{"compound": "pentatitanium trisilicide", "space_group": "#193", "system": "tantalum diffusing by the vacancy mechanism, substitutional on the Ti site, paired with V_Ti", "method": "PBEsol on r2SCAN geometries", "remark": "the same calculation in r2SCAN missed its lab check", "activation energy of diffusion at a fixed vacancy concentration [eV]": 3.08}
{"compound": "β-Si3N4(0001) functionalized with Si-H (6.0 nm⁻²) and NH (6.0 nm⁻²)", "system": "reaction N-H* + HfCl4 → N-HfCl3* + HCl, supercell area of 1.50 nm²", "method": "r2SCAN+rVV10", "remark": "not checked against measurements", "overall reaction energy, separated reactants to separated products [eV]": 0.28}
{"compound": "free-standing (110)-oriented film of polar orthorhombic HfO2 (Pmn21, 8 cation layers thick)", "system": "indexed with a = 3.4 Å, b = 5.1 Å, c = 3.8 Å, no adsorbates", "method": "r2SCAN+rVV10", "remark": "not checked against measurements", "ratio of mid-film to bulk polar displacement along the bulk polar direction [%]": 101, "magnitude of the in-plane cation–anion polar displacement at the film center [Å]": 0.317, "magnitude of the out-of-plane cation off-centering relative to the anions at the slab center [Å]": 0.000}
{"compound": "the gas-phase dissociative ionization e⁻ + Ti(tBu)Cl3 → Ti(tBu)Cl2 + Cl⁺ + 2 e⁻", "method": "B2GP-PLYP-D3(BJ)//ωB97X-D3(BJ)", "remark": "not checked against measurements", "thermochemical threshold at 0 K [eV]": 17.38}
{"compound": "nickel monoaluminide", "space_group": "#221", "system": "hafnium diffusing by the vacancy mechanism, substitutional on the Al site, paired with V_Al", "method": "PBEsol on r2SCAN geometries", "remark": "not checked against measurements; an upper bound; activation energies built on it missed their lab check", "3D migration barrier [eV]": 2.14, "highest transition-state energy among the impurity hops, referenced to the ground-state impurity–vacancy complex [eV]": 1.42}
{"compound": "Br substituting for one Si atom in the outermost atomic layer of Si-terminated TaSi2(10-12)", "system": "Br moves off-site on relaxation", "method": "rev-vdW-DF2", "remark": "this method missed its lab check on pure metals", "energy to replace one silicon atom with bromine, referred to gaseous HBr less half a molecule of H2 and to solid silicon [eV]": -1.00, "energy change on moving the impurity to this site from an equivalent site 4.2 Å below the surface [eV]": -4.23}
{"compound": "reaction GeH(NH2)(g) + e⁻ → Ge(NH2)⁻(g) + H(g)", "method": "r2SCAN-D4//ωB97X-D3(BJ)", "remark": "not checked against measurements", "thermochemical threshold at 0 K [eV]": 2.51}
{"compound": "amorphous SiO2 with 4.1×10¹⁴ OH/cm²", "system": "reaction C2H3O2* + NH3 → AcOH + NH2* at a full inhibitor layer of acetic acid (bound by AcOH + OH* → C2H3O2* + H2O; 3.4 per nm²), supercell area 1.45 nm², p_gas = 10 Pa", "method": "transition-state theory on rev-vdW-DF2//r2SCAN+rVV10", "remark": "r2SCAN+rVV10 missed its lab check on layers' densities and losses; a higher saddle may lie on the way; one patch of a glass that a learned potential made; the loss may only thin the layer; the slab has a lower form", "lg(r_net / s⁻¹) per site, competing pathways excluded, T = 150 °C": -3.5, "lg(r_net / s⁻¹) per site, competing pathways excluded, T = 250 °C": -2.9, "lg(r_net / s⁻¹) per site, competing pathways excluded, T = 350 °C": -2.4, "lg(r_net / s⁻¹) per site, competing pathways excluded, T = 450 °C": -2.1}